Relaxed structures from a DFT study of O on C's site at the Si core of the basal 90° Shockley partial in SiC (P63mc)

They can include metastable forms and reference structures, such as a clean host or a free molecule. Learned potentials proposed many of the starting structures, and made any amorphous part.

The defect in the dipole's cell (C447OSi448, charge +2), relaxed in r2SCAN:
896
Lattice="19.5304 -20.1947 -1.4829 17.7455 20.1947 1.5496 0 0 12.3107" pbc="T T T"
C 7.01 -2.979 -0.084
Si 5.333 -2.253 -0.103
C 19.106 -17.967 -0.033
Si 20.908 -17.343 -0.034
C 15.697 -15.41 -0.013
C 20.986 -15.45 -0.01
Si 17.474 -14.79 -0.007
Si 22.78 -14.827 -0.004
C 17.502 -12.902 0.014
C 22.815 -12.921 0.023
Si 15.74 -12.269 0.015
Si 21.043 -12.286 0.021
Si 26.389 -12.32 0.046
C 10.429 -10.414 0.024
C 15.736 -10.393 0.034
C 21.052 -10.39 0.04
Si 13.963 -9.774 0.033
Si 19.272 -9.758 0.041
Si 24.616 -9.754 0.049
C 8.647 -7.951 0.005
Si 10.419 -7.354 0.038
C 31.808 -5.31 0.031
Si 6.934 -4.852 -0.033
Si 28.157 -4.632 0.022
C 33.717 -2.803 0.002
C 28.148 -2.587 0.004
Si 31.956 -2.142 -0.025
C 26.398 -10.398 0.052
C 13.94 -7.898 0.052
C 19.249 -7.862 0.06
C 24.612 -7.834 0.064
C 29.971 -7.825 0.053
Si 15.695 -7.256 0.061
Si 21.018 -7.232 0.066
Si 26.391 -7.195 0.065
C 10.411 -5.507 0.062
C 15.643 -5.373 0.085
C 20.966 -5.339 0.087
C 26.372 -5.262 0.079
Si 12.137 -4.817 0.085
Si 17.389 -4.726 0.09
Si 22.73 -4.697 0.093
C 12.083 -2.933 0.133
C 17.276 -2.834 0.114
C 22.618 -2.801 0.122
Si 15.479 -2.217 0.124
Si 20.785 -2.187 0.117
Si 26.181 -2.085 0.123
C 20.578 -0.303 0.137
Si 18.767 0.324 0.128
Si 10.319 -2.407 0.157
C 15.256 -0.333 0.152
Si 13.427 0.279 0.198
Si 24.018 0.369 0.18
C 25.811 -0.235 0.261
C 9.896 -0.573 0.453
C 8.309 -0.558 1.101
C 4.435 -2.875 1.448
Si 7.889 -2.391 1.442
C 2.929 -0.318 1.412
O 29.814 0.041 1.38
Si 4.761 0.293 1.365
C 4.939 2.184 1.429
Si 6.78 2.766 1.438
Si 18.259 -17.325 1.51
C 23.658 -15.471 1.531
C 18.332 -15.437 1.528
Si 14.84 -14.766 1.531
Si 20.117 -14.809 1.533
Si 7.766 -7.349 1.538
C 7.778 -5.494 1.521
C 30.963 -2.731 1.54
Si 2.713 -2.213 1.451
Si 34.669 -2.181 1.529
C 34.878 -0.287 1.493
Si 36.692 0.338 1.502
Si 31.529 0.47 1.451
C 31.61 2.312 1.505
Si 33.392 2.912 1.516
Si 28.165 3.039 1.524
C 6.821 4.676 1.494
C 28.184 4.872 1.542
Si 29.952 5.463 1.54
Si 10.43 10.429 1.544
C 15.799 12.312 1.532
C 21.099 12.283 1.534
Si 17.586 12.931 1.529
Si 22.871 12.888 1.535
Si 12.243 12.967 1.531
C 17.642 14.826 1.507
C 22.907 14.764 1.511
Si 14.101 15.487 1.506
Si 19.436 15.452 1.501
C 19.551 17.35 1.47
Si 17.811 17.997 1.472
C 14.858 -12.89 1.55
C 20.153 -12.911 1.556
C 25.489 -12.947 1.578
Si 13.093 -12.264 1.552
Si 18.386 -12.278 1.557
Si 23.713 -12.298 1.568
C 13.088 -10.403 1.568
C 18.389 -10.391 1.576
C 23.724 -10.391 1.584
Si 11.313 -9.802 1.566
Si 16.614 -9.761 1.577
Si 21.94 -9.757 1.583
Si 27.289 -9.758 1.595
C 11.301 -7.944 1.577
C 16.587 -7.873 1.596
C 21.926 -7.852 1.602
C 27.293 -7.822 1.602
Si 13.052 -7.295 1.593
Si 18.349 -7.241 1.602
Si 23.701 -7.217 1.607
Si 29.077 -7.197 1.592
C 13.018 -5.423 1.62
C 18.293 -5.354 1.625
C 23.662 -5.314 1.626
C 29.085 -5.23 1.583
Si 9.541 -4.916 1.602
Si 14.75 -4.75 1.629
Si 20.049 -4.714 1.63
Si 25.433 -4.657 1.632
Si 30.933 -4.688 1.57
Si 29.12 -2.436 1.553
C 10.511 2.085 1.649
C 15.94 2.203 1.649
C 21.254 2.229 1.643
C 26.451 2.372 1.625
Si 12.305 2.768 1.647
Si 17.701 2.838 1.639
Si 22.987 2.879 1.64
C 12.238 4.673 1.604
C 17.616 4.727 1.61
C 22.925 4.759 1.607
Si 8.628 5.284 1.562
Si 14.021 5.331 1.603
Si 19.379 5.366 1.605
Si 24.664 5.432 1.593
C 8.637 7.218 1.556
C 13.993 7.24 1.579
C 19.34 7.258 1.582
C 24.645 7.298 1.576
C 29.956 7.324 1.559
Si 12.205 7.861 1.57
Si 17.559 7.88 1.578
Si 22.869 7.895 1.577
Si 28.181 7.927 1.563
C 12.207 9.779 1.552
C 17.55 9.772 1.557
C 22.857 9.765 1.562
Si 15.777 10.407 1.552
Si 21.089 10.397 1.556
Si 26.397 10.383 1.565
C 9.556 -3.087 1.667
C 14.65 -2.858 1.661
C 19.932 -2.821 1.653
C 25.347 -2.752 1.668
Si 12.866 -2.259 1.681
Si 18.121 -2.201 1.654
Si 23.472 -2.161 1.666
C 17.921 -0.316 1.668
C 23.228 -0.281 1.718
Si 16.105 0.31 1.682
Si 21.416 0.34 1.681
C 12.577 -0.376 1.764
Si 26.656 0.521 1.782
Si 10.705 0.185 1.892
Si 7.493 0.206 2.747
Si 28.884 0.559 2.792
C 5.619 -0.36 2.876
C 19.106 -17.968 3.045
Si 20.908 -17.343 3.044
Si 6.934 -4.852 3.045
C 7.01 -2.979 2.994
Si 5.332 -2.253 2.974
C 32.24 -0.251 2.986
Si 2.077 0.322 2.96
Si 34.061 0.362 3.032
C 7.686 2.105 2.968
C 2.242 2.214 2.983
C 29.017 2.379 3.033
Si 4.06 2.826 2.977
Si 5.932 5.33 3.035
C 14.972 14.845 3.048
C 20.288 14.808 3.045
Si 22.07 15.422 3.041
Si 16.781 15.466 3.042
C 16.888 17.366 3.016
C 20.986 -15.45 3.068
C 15.692 -15.42 3.065
Si 17.469 -14.795 3.07
Si 22.78 -14.827 3.075
C 17.501 -12.905 3.091
C 22.815 -12.922 3.101
Si 15.739 -12.27 3.093
Si 21.043 -12.286 3.099
Si 26.389 -12.32 3.124
C 10.429 -10.414 3.101
C 15.736 -10.394 3.111
C 21.052 -10.391 3.118
C 26.398 -10.399 3.13
Si 13.963 -9.774 3.111
Si 19.272 -9.758 3.119
Si 24.616 -9.755 3.128
C 8.647 -7.951 3.083
C 13.94 -7.898 3.129
C 19.249 -7.863 3.138
C 24.611 -7.836 3.143
C 29.972 -7.826 3.132
Si 10.419 -7.354 3.115
Si 15.695 -7.256 3.138
Si 21.019 -7.233 3.144
Si 26.39 -7.198 3.147
C 10.411 -5.507 3.14
C 31.81 -5.313 3.109
Si 28.158 -4.645 3.148
C 33.723 -2.805 3.071
C 28.149 -2.65 3.117
Si 31.965 -2.143 3.074
C 34.213 2.248 3.052
Si 9.546 2.691 3.14
Si 30.782 2.963 3.057
C 9.529 4.626 3.119
C 14.937 4.711 3.148
C 20.278 4.737 3.148
C 25.553 4.824 3.129
C 30.813 4.822 3.074
Si 11.322 5.294 3.134
Si 16.71 5.354 3.144
Si 22.03 5.383 3.142
Si 27.301 5.473 3.092
C 11.311 7.22 3.111
C 16.672 7.253 3.12
C 21.998 7.267 3.12
C 27.297 7.327 3.1
Si 9.531 7.859 3.096
Si 14.886 7.871 3.115
Si 20.22 7.884 3.117
Si 25.52 7.915 3.111
C 9.537 9.787 3.084
C 14.882 9.774 3.094
C 20.208 9.767 3.098
C 25.511 9.773 3.105
Si 13.106 10.413 3.088
Si 18.439 10.404 3.092
Si 23.737 10.387 3.098
C 13.125 12.331 3.072
C 18.457 12.3 3.071
C 23.739 12.259 3.079
Si 14.922 12.943 3.068
Si 20.235 12.918 3.069
C 15.643 -5.374 3.163
C 20.966 -5.34 3.164
C 26.371 -5.271 3.161
Si 12.137 -4.817 3.162
Si 17.389 -4.726 3.168
Si 22.73 -4.697 3.172
C 12.082 -2.933 3.21
C 17.276 -2.834 3.191
C 22.618 -2.802 3.2
Si 10.319 -2.407 3.234
Si 15.478 -2.218 3.202
Si 20.786 -2.188 3.194
Si 26.208 -2.087 3.208
C 15.255 -0.333 3.229
C 20.58 -0.305 3.213
Si 18.768 0.324 3.205
C 13.246 2.171 3.199
C 18.608 2.216 3.181
C 23.88 2.259 3.181
Si 15.02 2.818 3.183
Si 20.357 2.853 3.176
Si 25.578 2.966 3.167
C 25.928 -0.212 3.34
Si 13.426 0.279 3.276
Si 24.075 0.378 3.255
C 9.896 -0.573 3.531
C 8.308 -0.558 4.179
C 29.625 -0.207 4.347
Si 4.761 0.293 4.443
C 4.435 -2.875 4.525
Si 7.889 -2.391 4.519
Si 2.713 -2.213 4.529
C 2.929 -0.318 4.49
Si 31.424 0.401 4.515
C 4.939 2.184 4.507
Si 6.78 2.766 4.516
C 19.551 17.35 4.547
Si 17.811 17.997 4.549
C 18.005 19.893 4.523
Si 18.252 -17.328 4.586
C 23.658 -15.471 4.609
C 18.33 -15.439 4.606
Si 14.838 -14.769 4.608
Si 20.115 -14.81 4.61
C 14.858 -12.891 4.628
C 20.152 -12.912 4.633
Si 13.094 -12.265 4.63
Si 18.385 -12.279 4.634
Si 23.713 -12.298 4.646
C 13.088 -10.403 4.646
Si 11.313 -9.803 4.644
Si 7.766 -7.349 4.615
C 7.778 -5.494 4.599
C 30.998 -2.76 4.615
Si 34.67 -2.184 4.608
Si 29.218 -2.069 4.597
C 34.879 -0.289 4.573
Si 36.691 0.337 4.582
C 31.591 2.28 4.579
Si 33.372 2.893 4.594
Si 28.169 3.023 4.609
C 6.821 4.676 4.572
C 28.185 4.865 4.615
Si 8.628 5.284 4.639
Si 29.951 5.46 4.62
C 8.637 7.218 4.634
C 29.955 7.323 4.637
Si 12.205 7.86 4.648
Si 28.181 7.927 4.64
C 12.207 9.778 4.63
C 17.551 9.772 4.635
C 22.857 9.765 4.639
Si 10.43 10.429 4.623
Si 15.777 10.407 4.63
Si 21.089 10.397 4.633
Si 26.397 10.382 4.643
C 15.798 12.312 4.609
C 21.099 12.283 4.612
Si 17.586 12.931 4.606
Si 22.871 12.888 4.613
Si 12.243 12.965 4.609
C 17.642 14.826 4.584
C 22.907 14.764 4.589
Si 14.103 15.485 4.584
Si 19.436 15.452 4.579
C 25.489 -12.947 4.656
C 18.388 -10.392 4.653
C 23.724 -10.391 4.662
Si 16.614 -9.761 4.654
Si 21.941 -9.756 4.661
Si 27.29 -9.757 4.674
C 11.301 -7.944 4.655
C 16.587 -7.873 4.674
C 21.926 -7.851 4.68
C 27.294 -7.824 4.681
Si 13.052 -7.295 4.67
Si 18.349 -7.242 4.68
Si 23.702 -7.215 4.686
Si 29.078 -7.191 4.676
C 13.018 -5.423 4.697
C 18.293 -5.354 4.702
C 23.662 -5.313 4.704
C 29.093 -5.25 4.668
Si 9.541 -4.916 4.68
Si 14.75 -4.75 4.706
Si 20.049 -4.715 4.708
Si 25.435 -4.653 4.712
Si 30.926 -4.669 4.65
C 9.556 -3.087 4.745
C 14.65 -2.858 4.738
C 19.932 -2.822 4.73
C 25.351 -2.747 4.741
Si 18.121 -2.201 4.731
Si 23.48 -2.16 4.741
C 17.921 -0.316 4.744
Si 21.426 0.34 4.748
C 10.511 2.085 4.726
C 15.94 2.203 4.727
C 21.256 2.229 4.718
C 26.439 2.387 4.711
Si 12.305 2.768 4.725
Si 17.701 2.838 4.716
Si 22.99 2.878 4.717
C 12.238 4.672 4.682
C 17.616 4.727 4.687
C 22.926 4.758 4.683
Si 14.021 5.331 4.681
Si 19.379 5.366 4.682
Si 24.665 5.431 4.669
C 13.993 7.24 4.657
C 19.341 7.258 4.659
C 24.646 7.298 4.652
Si 17.559 7.88 4.656
Si 22.869 7.895 4.655
Si 12.866 -2.259 4.759
C 12.577 -0.377 4.841
C 23.247 -0.28 4.778
Si 16.105 0.31 4.759
Si 10.705 0.185 4.97
Si 26.636 0.549 4.963
Si 7.493 0.206 5.825
Si 28.833 0.553 5.88
C 5.619 -0.36 5.954
Si 2.076 0.322 6.038
C 7.686 2.105 6.045
C 19.104 -17.968 6.122
Si 20.906 -17.344 6.121
C 20.985 -15.45 6.145
C 15.692 -15.422 6.142
Si 17.468 -14.796 6.148
Si 6.934 -4.852 6.123
C 7.009 -2.979 6.071
Si 5.332 -2.253 6.052
Si 31.971 -2.151 6.144
C 32.231 -0.261 6.061
Si 34.04 0.356 6.106
C 2.242 2.213 6.061
C 34.207 2.242 6.129
C 29.02 2.393 6.117
Si 4.059 2.826 6.055
Si 30.776 2.954 6.128
Si 5.932 5.33 6.112
C 13.125 12.331 6.15
C 18.456 12.3 6.149
Si 14.921 12.943 6.145
Si 20.235 12.918 6.146
C 14.972 14.844 6.125
C 20.287 14.808 6.123
Si 22.07 15.422 6.119
Si 16.78 15.465 6.12
C 16.89 17.365 6.093
Si 22.779 -14.827 6.152
C 17.5 -12.906 6.169
C 22.815 -12.922 6.178
Si 15.739 -12.27 6.17
Si 21.043 -12.286 6.177
Si 26.389 -12.319 6.202
C 10.429 -10.416 6.179
C 15.736 -10.394 6.189
C 21.052 -10.391 6.196
C 26.398 -10.399 6.209
Si 13.963 -9.775 6.189
Si 19.272 -9.759 6.196
Si 24.618 -9.753 6.205
C 8.647 -7.952 6.16
C 13.94 -7.898 6.207
C 19.249 -7.863 6.216
C 24.614 -7.832 6.22
C 29.973 -7.829 6.212
Si 10.419 -7.354 6.193
Si 15.695 -7.256 6.216
Si 21.019 -7.232 6.221
Si 26.395 -7.186 6.223
C 10.411 -5.507 6.217
C 15.643 -5.374 6.241
C 20.966 -5.339 6.242
C 26.381 -5.258 6.236
C 31.81 -5.317 6.188
Si 12.137 -4.817 6.24
Si 17.389 -4.726 6.245
Si 22.731 -4.696 6.249
Si 28.173 -4.586 6.201
C 33.732 -2.809 6.152
C 28.17 -2.602 6.16
Si 9.546 2.691 6.217
Si 25.569 2.974 6.247
C 9.529 4.626 6.197
C 14.937 4.711 6.226
C 20.279 4.737 6.225
C 25.55 4.83 6.21
C 30.816 4.82 6.151
Si 11.322 5.294 6.211
Si 16.71 5.354 6.221
Si 22.031 5.383 6.219
Si 27.302 5.469 6.167
C 11.311 7.22 6.189
C 16.672 7.253 6.198
C 21.998 7.267 6.197
C 27.298 7.325 6.176
Si 9.532 7.86 6.174
Si 14.886 7.871 6.192
Si 20.22 7.884 6.195
Si 25.52 7.914 6.188
C 9.537 9.787 6.163
C 14.882 9.774 6.172
C 20.208 9.767 6.175
C 25.512 9.772 6.182
Si 13.106 10.413 6.166
Si 18.439 10.404 6.17
Si 23.737 10.387 6.175
C 23.739 12.259 6.157
C 12.083 -2.933 6.288
C 17.276 -2.834 6.269
C 22.62 -2.8 6.274
Si 10.319 -2.407 6.312
Si 15.478 -2.218 6.279
Si 20.788 -2.187 6.27
Si 26.22 -2.079 6.284
C 15.255 -0.333 6.306
C 20.585 -0.304 6.283
Si 18.77 0.324 6.279
Si 24.047 0.371 6.341
C 13.246 2.171 6.277
C 18.608 2.216 6.257
C 23.872 2.258 6.262
Si 15.02 2.818 6.26
Si 20.357 2.852 6.252
C 25.846 -0.224 6.444
Si 13.427 0.279 6.353
C 9.896 -0.573 6.608
C 8.309 -0.558 7.256
C 29.621 -0.196 7.467
Si 4.76 0.292 7.521
C 4.434 -2.875 7.603
Si 7.889 -2.391 7.597
Si 2.712 -2.213 7.607
C 2.929 -0.318 7.568
C 34.873 -0.289 7.65
Si 31.412 0.394 7.589
C 4.939 2.183 7.585
Si 6.78 2.766 7.594
C 6.821 4.676 7.65
C 19.551 17.35 7.625
Si 17.811 17.997 7.627
C 18.004 19.893 7.602
Si 18.252 -17.328 7.663
C 23.658 -15.471 7.687
C 18.33 -15.439 7.683
Si 14.839 -14.769 7.683
Si 20.115 -14.81 7.687
C 14.858 -12.891 7.706
C 20.152 -12.912 7.711
C 25.488 -12.946 7.733
Si 13.094 -12.265 7.706
Si 18.385 -12.279 7.711
Si 23.713 -12.297 7.723
C 13.088 -10.403 7.723
C 18.388 -10.392 7.731
C 23.725 -10.39 7.739
Si 11.313 -9.803 7.721
Si 16.614 -9.761 7.732
Si 21.941 -9.756 7.739
C 11.301 -7.944 7.732
Si 7.766 -7.349 7.693
Si 13.052 -7.295 7.748
Si 29.077 -7.178 7.748
C 7.778 -5.494 7.676
C 29.09 -5.235 7.737
Si 30.923 -4.663 7.723
C 30.996 -2.758 7.691
Si 34.671 -2.184 7.684
Si 29.209 -2.055 7.663
Si 36.685 0.337 7.658
C 31.59 2.277 7.656
Si 33.368 2.889 7.669
Si 28.17 3.024 7.677
C 28.183 4.867 7.695
Si 8.628 5.284 7.717
Si 24.663 5.434 7.747
Si 29.952 5.458 7.695
C 8.637 7.218 7.711
C 13.993 7.24 7.734
C 19.341 7.258 7.737
C 24.645 7.3 7.731
C 29.956 7.322 7.715
Si 12.206 7.861 7.726
Si 17.559 7.88 7.733
Si 22.869 7.896 7.733
Si 28.181 7.925 7.717
C 12.207 9.778 7.708
C 17.551 9.772 7.713
C 22.857 9.766 7.717
Si 10.431 10.43 7.702
Si 15.777 10.407 7.707
Si 21.089 10.397 7.711
Si 26.397 10.382 7.72
C 15.798 12.312 7.687
C 21.099 12.284 7.69
Si 17.585 12.931 7.684
Si 22.871 12.888 7.69
Si 12.242 12.969 7.688
C 17.642 14.826 7.662
C 22.907 14.764 7.667
Si 14.101 15.484 7.662
Si 19.435 15.452 7.657
Si 27.29 -9.754 7.75
C 16.587 -7.873 7.752
C 21.926 -7.851 7.757
C 27.295 -7.82 7.757
Si 18.35 -7.241 7.758
Si 23.702 -7.214 7.762
C 13.018 -5.423 7.775
C 18.293 -5.354 7.78
C 23.663 -5.312 7.781
Si 9.541 -4.916 7.757
Si 14.75 -4.75 7.784
Si 20.049 -4.714 7.785
Si 25.438 -4.652 7.784
C 9.556 -3.087 7.822
C 14.651 -2.858 7.816
C 19.933 -2.82 7.806
C 25.35 -2.75 7.817
Si 12.866 -2.259 7.837
Si 18.121 -2.2 7.808
Si 23.479 -2.16 7.818
C 17.922 -0.315 7.82
Si 16.105 0.31 7.835
Si 21.412 0.34 7.829
C 10.511 2.085 7.804
C 15.94 2.203 7.804
C 21.251 2.229 7.797
C 26.436 2.387 7.786
Si 12.305 2.768 7.803
Si 17.701 2.838 7.793
Si 22.984 2.879 7.794
C 12.238 4.673 7.76
C 17.617 4.727 7.765
C 22.924 4.76 7.762
Si 14.022 5.331 7.758
Si 19.379 5.366 7.76
C 12.577 -0.377 7.919
C 23.217 -0.281 7.862
Si 10.705 0.185 8.048
Si 26.614 0.545 8.026
Si 7.493 0.206 8.903
C 5.619 -0.36 9.031
Si 28.816 0.557 8.964
C 7.01 -2.979 9.149
Si 5.332 -2.253 9.13
C 32.226 -0.259 9.146
Si 2.074 0.322 9.116
C 7.686 2.105 9.123
C 2.241 2.213 9.138
Si 4.059 2.826 9.132
C 19.104 -17.968 9.199
Si 20.907 -17.343 9.198
C 20.985 -15.45 9.223
C 15.692 -15.419 9.22
Si 17.469 -14.795 9.225
Si 22.779 -14.827 9.229
C 17.501 -12.905 9.247
Si 15.739 -12.269 9.247
C 8.647 -7.951 9.238
Si 6.934 -4.852 9.2
C 33.729 -2.808 9.23
C 28.166 -2.596 9.246
Si 31.969 -2.148 9.212
Si 34.036 0.356 9.182
C 34.207 2.243 9.206
C 29.016 2.395 9.198
Si 30.775 2.954 9.198
C 30.816 4.819 9.229
Si 5.932 5.33 9.19
Si 27.301 5.47 9.243
C 9.536 9.787 9.24
C 14.882 9.774 9.25
Si 13.106 10.414 9.244
Si 18.438 10.404 9.248
C 13.125 12.33 9.228
C 18.456 12.301 9.226
C 23.739 12.259 9.234
Si 14.921 12.943 9.223
Si 20.234 12.919 9.224
C 14.972 14.843 9.204
C 20.287 14.808 9.201
Si 22.07 15.422 9.197
Si 16.779 15.466 9.198
C 16.891 17.365 9.172
C 22.815 -12.921 9.256
Si 21.043 -12.286 9.254
Si 26.389 -12.319 9.279
C 10.429 -10.415 9.257
C 15.736 -10.393 9.266
C 21.052 -10.39 9.273
C 26.398 -10.398 9.285
Si 13.963 -9.774 9.266
Si 19.272 -9.758 9.274
Si 24.618 -9.752 9.282
C 13.94 -7.898 9.285
C 19.249 -7.862 9.293
C 24.614 -7.832 9.297
C 29.972 -7.825 9.287
Si 10.419 -7.354 9.271
Si 15.695 -7.256 9.293
Si 21.019 -7.232 9.298
Si 26.395 -7.185 9.298
C 10.411 -5.507 9.295
C 15.643 -5.373 9.318
C 20.965 -5.339 9.319
C 26.38 -5.258 9.313
C 31.808 -5.314 9.265
Si 12.137 -4.817 9.318
Si 17.389 -4.726 9.323
Si 22.73 -4.696 9.325
Si 28.171 -4.581 9.269
C 17.277 -2.834 9.346
Si 20.785 -2.187 9.348
C 18.606 2.216 9.336
C 23.868 2.259 9.34
Si 9.546 2.691 9.295
Si 15.02 2.818 9.338
Si 20.355 2.853 9.331
Si 25.566 2.974 9.317
C 9.529 4.626 9.274
C 14.937 4.711 9.303
C 20.277 4.738 9.303
C 25.549 4.829 9.288
Si 11.322 5.294 9.289
Si 16.71 5.354 9.299
Si 22.03 5.384 9.297
C 11.311 7.22 9.267
C 16.672 7.253 9.275
C 21.997 7.267 9.275
C 27.297 7.325 9.255
Si 9.531 7.86 9.251
Si 14.886 7.872 9.27
Si 20.22 7.884 9.273
Si 25.52 7.915 9.267
C 20.208 9.768 9.253
C 25.512 9.772 9.26
Si 23.737 10.387 9.253
C 12.083 -2.933 9.366
C 22.617 -2.801 9.351
Si 10.319 -2.407 9.39
Si 15.479 -2.217 9.357
Si 26.212 -2.083 9.358
C 15.257 -0.333 9.384
C 20.574 -0.304 9.364
Si 13.427 0.279 9.431
Si 18.765 0.324 9.358
Si 24.025 0.371 9.414
C 13.247 2.171 9.354
C 25.824 -0.227 9.511
C 9.896 -0.573 9.686
C 8.309 -0.558 10.334
C 2.929 -0.318 10.645
C 29.618 -0.188 10.597
Si 4.761 0.293 10.598
Si 18.257 -17.325 10.74
C 4.435 -2.875 10.681
Si 7.889 -2.391 10.675
Si 2.713 -2.213 10.684
Si 29.21 -2.055 10.739
C 34.868 -0.288 10.729
Si 36.686 0.337 10.736
Si 31.417 0.407 10.666
C 4.939 2.183 10.662
C 31.592 2.283 10.734
Si 6.78 2.766 10.671
Si 33.373 2.894 10.744
Si 28.167 3.033 10.747
C 6.821 4.676 10.727
C 17.641 14.826 10.741
C 22.907 14.764 10.744
Si 14.099 15.485 10.739
Si 19.435 15.452 10.735
C 19.55 17.35 10.704
Si 17.809 17.997 10.705
C 18.001 19.893 10.68
C 23.658 -15.471 10.764
C 18.331 -15.437 10.761
Si 14.842 -14.764 10.761
Si 20.116 -14.809 10.765
C 14.859 -12.888 10.783
C 20.152 -12.911 10.788
C 25.489 -12.946 10.81
Si 13.094 -12.264 10.784
Si 18.386 -12.278 10.789
Si 23.713 -12.298 10.8
C 13.088 -10.403 10.801
C 18.389 -10.391 10.808
C 23.724 -10.39 10.817
Si 11.313 -9.802 10.799
Si 16.614 -9.761 10.809
Si 21.94 -9.756 10.816
Si 27.29 -9.755 10.827
C 11.301 -7.944 10.81
C 16.587 -7.873 10.829
C 21.926 -7.851 10.834
C 27.294 -7.821 10.834
Si 7.766 -7.349 10.771
Si 13.053 -7.295 10.825
Si 18.35 -7.241 10.835
Si 23.701 -7.215 10.838
Si 29.077 -7.186 10.822
C 7.778 -5.494 10.754
C 29.089 -5.237 10.81
Si 9.541 -4.916 10.835
Si 30.923 -4.662 10.797
C 30.99 -2.752 10.769
Si 34.665 -2.183 10.762
C 12.238 4.673 10.837
C 17.616 4.727 10.843
C 22.923 4.76 10.84
C 28.184 4.869 10.777
Si 8.628 5.284 10.795
Si 14.022 5.331 10.836
Si 19.379 5.366 10.838
Si 24.663 5.432 10.826
Si 29.954 5.461 10.771
C 8.636 7.218 10.789
C 13.993 7.24 10.812
C 19.341 7.258 10.815
C 24.645 7.299 10.809
C 29.955 7.323 10.792
Si 12.205 7.861 10.803
Si 17.559 7.88 10.811
Si 22.869 7.896 10.811
Si 28.181 7.927 10.795
C 12.207 9.779 10.785
C 17.55 9.772 10.79
C 22.857 9.766 10.795
Si 10.43 10.432 10.778
Si 15.777 10.407 10.785
Si 21.089 10.397 10.789
Si 26.397 10.383 10.798
C 15.798 12.312 10.766
C 21.099 12.284 10.767
Si 17.585 12.932 10.762
Si 22.871 12.888 10.768
Si 12.242 12.971 10.764
C 13.018 -5.423 10.852
C 18.293 -5.354 10.857
C 23.66 -5.313 10.858
Si 14.75 -4.75 10.862
Si 20.049 -4.714 10.863
Si 25.432 -4.655 10.855
C 9.556 -3.087 10.9
C 14.651 -2.858 10.894
C 19.933 -2.82 10.885
C 25.342 -2.754 10.893
Si 12.866 -2.259 10.914
Si 18.121 -2.2 10.887
Si 23.47 -2.16 10.894
C 17.921 -0.315 10.901
C 23.207 -0.281 10.941
Si 16.105 0.31 10.914
Si 21.406 0.34 10.908
C 10.511 2.085 10.882
C 15.94 2.203 10.882
C 21.25 2.229 10.875
C 26.435 2.384 10.862
Si 12.305 2.768 10.88
Si 17.7 2.838 10.871
Si 22.983 2.88 10.872
C 12.578 -0.377 10.997
Si 10.705 0.186 11.125
Si 26.557 0.541 11.077
Si 7.493 0.206 11.98
Si 28.768 0.621 11.99
C 5.619 -0.36 12.108
C 32.208 -0.251 12.234
Si 2.076 0.323 12.192
C 7.686 2.105 12.201
C 2.242 2.214 12.215
Si 4.06 2.826 12.209
Si 34.049 0.362 12.262
C 34.209 2.247 12.284
C 29.027 2.404 12.284
Si 30.789 2.966 12.273
C 30.817 4.825 12.307
Si 5.932 5.33 12.267
Si 27.3 5.473 12.324
C 11.311 7.22 12.344
C 27.297 7.327 12.333
Si 9.531 7.86 12.328
Si 14.885 7.872 12.348
Si 25.519 7.916 12.344
C 9.536 9.788 12.317
C 14.882 9.774 12.327
C 20.208 9.768 12.331
C 25.511 9.773 12.338
Si 13.106 10.414 12.321
Si 18.439 10.404 12.325
Si 23.737 10.387 12.331
C 13.125 12.332 12.306
C 18.457 12.301 12.304
C 23.739 12.259 12.312
Si 14.921 12.944 12.301
Si 20.235 12.919 12.302
C 14.971 14.845 12.282
C 20.287 14.808 12.278
Si 22.07 15.422 12.274
Si 16.779 15.466 12.276
C 16.887 17.366 12.252
C 13.246 2.171 12.432
C 18.607 2.216 12.415
C 23.87 2.258 12.417
Si 9.546 2.691 12.373
Si 15.02 2.818 12.416
Si 20.355 2.853 12.41
Si 25.569 2.97 12.403
C 9.529 4.626 12.352
C 14.937 4.711 12.381
C 20.278 4.737 12.382
C 25.55 4.826 12.366
Si 11.322 5.294 12.366
Si 16.71 5.354 12.377
Si 22.03 5.383 12.375
C 16.672 7.253 12.353
C 21.997 7.267 12.353
Si 20.22 7.884 12.35
C 18.004 19.893 13.756
